GaInKNaF₆ [F4̄3m] by PET-MAD-S 1.6 (machine-learned potential) (remark: doubtful: the cell and its end members may not have kept one structure) => ΔH_mix relative to NaIn₂GaF₆ (Fm3̄m) and NaK₂GaF₆ (Fm3̄m) 1.632 meV atom⁻¹